crystal, space group, measured, theory, formation energy per atom [eV per atom]
ScCo4P2, P42/mnm, -, r²SCAN, -0.7
tetragonal UBi2 intermetallic, #129, formation enthalpy -102 kJ/mol (298 K), r²SCAN, -0.3
monoclinic magnesium chromium hafnium nitride (MgCr3HfN5), #8, -, r²SCAN, -1.2
SmN, Fm-3m, formation enthalpy -330 kJ/mol (rock salt), PBE, -1.5